Simulation summary

Compound, Space group, Method, ΔE (vs. P3121 phase) [meV/atom]
anatase-type zirconium(IV) oxide, -, r²SCAN, -354.6
beta-diboron trioxide, Cmc2_1, GGA-PBEsol, -41.65